Computed values

A pair made of Cd substituting for Ga and Si substituting for Ga in wurtzite GaN (space group P6$_3$mc) (defect charge 0, C1 point symmetry) was studied in HSE06 at r2SCAN's lattice (remark: the defect has a further local mode, which wasn't calculated), where its mean Si–N distance (defect Si to 4 N neighbours) equals 1.773 Å.